* P-3m1 HfS2(0001) on F-43m BN(110): r²SCAN+rVV10 with HSE06 band edges barrier height for holes going from HfS2 to BN 1.19 eV, barrier height for electrons going from BN to HfS2 -2.76 eV
* Pca21 HfO2(100) on I41/a CaMoO4(001): r²SCAN+rVV10 with HSE06 band edges barrier height for holes going from HfO2 to CaMoO4 0.373 eV, barrier height for electrons going from CaMoO4 to HfO2 1.59 eV
* monoclinic Ag2ZnSiO4(010) deposited on orthorhombic PtF4(110): r²SCAN+rVV10 with HSE06 band edges barrier height for holes going from Ag2ZnSiO4 to PtF4 1.26 eV, barrier height for electrons going from PtF4 to Ag2ZnSiO4 0.134 eV
* cubic AlAs(100) deposited on tetragonal Cu2CdGeSe4(001): r²SCAN+rVV10 with HSE06 band edges barrier height for holes going from AlAs to Cu2CdGeSe4 0.632 eV, barrier height for electrons going from Cu2CdGeSe4 to AlAs 1.78 eV
* orthorhombic Ca2Ge(100) deposited on tetragonal SnO2(110): r²SCAN+rVV10 with HSE06 band edges barrier height for holes going from Ca2Ge to SnO2 3.49 eV, barrier height for electrons going from SnO2 to Ca2Ge 1.33 eV
* R-3m Sr3V2O8(0001) on R-3c Al2O3(0001): r²SCAN+rVV10 with HSE06 band edges barrier height for holes going from Sr3V2O8 to Al2O3 0.503 eV, barrier height for electrons going from Al2O3 to Sr3V2O8 -2.46 eV
* R-3m Ge4As2Te7(0001) on P-3m1 CaMg2Sb2(0001): r²SCAN+rVV10 with HSE06 band edges barrier height for holes going from Ge4As2Te7 to CaMg2Sb2 -0.332 eV, barrier height for electrons going from CaMg2Sb2 to Ge4As2Te7 -1.34 eV
* orthorhombic GeAsSe(001) deposited on zinc-blende AlSb(110): r²SCAN+rVV10 with HSE06 band edges barrier height for holes going from GeAsSe to AlSb -1.23 eV, barrier height for electrons going from AlSb to GeAsSe -0.507 eV
* orthorhombic ScAlN2(110) [wurtzite (10-10)] deposited on rock-salt CdO(100), lattice match 2: r²SCAN+rVV10 with HSE06 band edges barrier height for holes going from ScAlN2 to CdO 1.02 eV, barrier height for electrons going from CdO to ScAlN2 4.36 eV
* orthorhombic LaInO3(100) deposited on tetragonal CuGaSe2(110): r²SCAN+rVV10 with HSE06 band edges barrier height for holes going from LaInO3 to CuGaSe2 -2.41 eV, barrier height for electrons going from CuGaSe2 to LaInO3 0.573 eV
* orthorhombic Rh2S3(001) deposited on spinel ZnCr2O4(110), lattice match 2: r²SCAN+rVV10 with HSE06 band edges barrier height for holes going from Rh2S3 to ZnCr2O4 1.14 eV, barrier height for electrons going from ZnCr2O4 to Rh2S3 -1.97 eV
* stannite Cu2CdSnTe4(101) deposited on chalcopyrite CuBS2(110): r²SCAN+rVV10 with HSE06 band edges barrier height for holes going from Cu2CdSnTe4 to CuBS2 0.900 eV, barrier height for electrons going from CuBS2 to Cu2CdSnTe4 -1.32 eV
* paraelectric BaAl2O4(0001) deposited on trigonal Ge2As2Te5(0001): r²SCAN+rVV10 with HSE06 band edges barrier height for holes going from BaAl2O4 to Ge2As2Te5 -2.09 eV, barrier height for electrons going from Ge2As2Te5 to BaAl2O4 3.09 eV
* tetragonal FeF2(101) deposited on trigonal Te(10-10): r²SCAN+rVV10 with HSE06 band edges barrier height for holes going from FeF2 to Te -1.01 eV, barrier height for electrons going from Te to FeF2 2.28 eV
* rock-salt MgO(100) deposited on cubic TiNiSn(100): r²SCAN+rVV10 with HSE06 band edges barrier height for holes going from MgO to TiNiSn -2.76 eV, barrier height for electrons going from TiNiSn to MgO 3.33 eV
* Fm-3m Ba2MgWO6(100) on Cmme Pb2OClF(010): r²SCAN+rVV10 with HSE06 band edges barrier height for holes going from Ba2MgWO6 to Pb2OClF 0.227 eV, barrier height for electrons going from Pb2OClF to Ba2MgWO6 1.18 eV
* cubic ErNiSb(110) deposited on orthorhombic LaYO3(001): r²SCAN+rVV10 with HSE06 band edges (remark: 4f levels left out) barrier height for holes going from ErNiSb to LaYO3 4.21 eV, barrier height for electrons going from LaYO3 to ErNiSb -1.75 eV
* cubic BaF2(110) deposited on cubic ScNiBi(110): r²SCAN+rVV10 with HSE06 band edges barrier height for holes going from BaF2 to ScNiBi -5.79 eV, barrier height for electrons going from ScNiBi to BaF2 2.84 eV
* cubic MgTe2(100) deposited on cubic CaTe(100): r²SCAN+rVV10 with HSE06 band edges barrier height for holes going from MgTe2 to CaTe -0.344 eV, barrier height for electrons going from CaTe to MgTe2 -0.626 eV
* cubic GaAs(110) deposited on tetragonal BaMoO4(001), lattice match 2: r²SCAN+rVV10 with HSE06 band edges barrier height for holes going from GaAs to BaMoO4 3.97 eV, barrier height for electrons going from BaMoO4 to GaAs -0.245 eV
* fluorite CaF2(110) deposited on tetragonal ThOTe(001): r²SCAN+rVV10 with HSE06 band edges barrier height for holes going from CaF2 to ThOTe -3.61 eV, barrier height for electrons going from ThOTe to CaF2 5.34 eV
* grossite CaAl4O7(110) deposited on tetragonal BiOF(001): r²SCAN+rVV10 with HSE06 band edges barrier height for holes going from CaAl4O7 to BiOF 0.226 eV, barrier height for electrons going from BiOF to CaAl4O7 1.90 eV
* tetragonal Ba2ZnN2(001) deposited on cubic GaAs(110), lattice match 2: r²SCAN+rVV10 with HSE06 band edges barrier height for holes going from Ba2ZnN2 to GaAs 0.701 eV, barrier height for electrons going from GaAs to Ba2ZnN2 0.579 eV
* R-3m KHoS2(0001) on P63/mmc BN(0001): r²SCAN+rVV10 with HSE06 band edges (remark: 4f levels left out) barrier height for holes going from KHoS2 to BN 4.72 eV, barrier height for electrons going from BN to KHoS2 2.38 eV